Task: estimate the r²SCAN+rVV10 and r²SCAN result for Ba<sub>2</sub>CdAs<sub>2</sub> in Cmc2<sub>1</sub>, no. 36.
Answer: second-order elastic constant C<sub>11</sub> 83.7 GPa, second-order elastic constant C<sub>12</sub> 26.0 GPa, second-order elastic constant C<sub>13</sub> 27.3 GPa, second-order elastic constant C<sub>22</sub> 62.7 GPa, second-order elastic constant C<sub>23</sub> 29.0 GPa and second-order elastic constant C<sub>33</sub> 54.9 GPa

Task: estimate the DFT-r2SCAN result for LaSiBO<sub>5</sub> stillwellite in P3<sub>1</sub>, no. 144.
Answer: second-order elastic constant C<sub>11</sub> 225 GPa, second-order elastic constant C<sub>12</sub> 78.8 GPa, second-order elastic constant C<sub>13</sub> 123 GPa, second-order elastic constant C<sub>33</sub> 275 GPa, second-order elastic constant C<sub>44</sub> 70.1 GPa and second-order elastic constant C<sub>14</sub> -3.9 GPa